The (010) surface of Pb6Se5Te [C2/m] (19.6 Å film) was studied in GAM, where its E_vac − E_CBM equals 3.95 eV.
The (001) surface of BaSO4 [Pnma] (3.6 Å film) was studied in HSE12, where its E_vac − E_CBM equals 1.49 eV.
Within PBEsol, the (001) surface of SiGe [C2/m] (13.4 Å film, hydrogen-capped) (remark: doubtful: the cell's symmetry or starting geometry may have kept it from a lower structure) is found to have an E_vac − E_CBM of 3.70 eV.
Within PBEsol, a (11-20)-cut slab of Ga4AlN2P3 (~7 Å thick, indexed on the ordered crystal's axes, outermost P replaced by As) is found to have an E_vac − E_CBM of 4.20 eV.
An ultrathin sheet of CdSnSeTe [R3m] (layer count 1) was studied in vdW-DF-C09 (remark: doubtful), where its E_vac − E_CBM equals 4.55 eV.
An ultrathin sheet of cadmium iodide [R-3m] (2-layer) was studied in HSE06+D3, where its E_vac − E_CBM equals 3.60 eV.
Within PBEsol+D3(BJ), an ultrathin sheet of InGeTe3 [P-31m] (4-layer) is found to have an E_vac − E_CBM of 4.72 eV.
The (001) surface of CsAuSe2S [C2/c] (10.6 Å film) was studied in r²SCAN, where its E_vac − E_CBM equals 3.22 eV.